Calculated properties

We ran GGA-PBE on BaCaSn<sub>2</sub>O<sub>6</sub> (P4/mmm, tetragonal) and found that its lowest zone-centre optic mode frequency (negative when imaginary) is -125.5 cm⁻¹, its average high-frequency dielectric constant is 4.626 and its long-wavelength index of refraction (isotropic average) is 2.151.
We ran MACE-MPA-0 (machine-learned potential) on LiPb<sub>2</sub>ReO<sub>6</sub> (Fm-3m, cubic) and found that its lowest zone-centre optic mode frequency (negative when imaginary) is -164.4 cm⁻¹.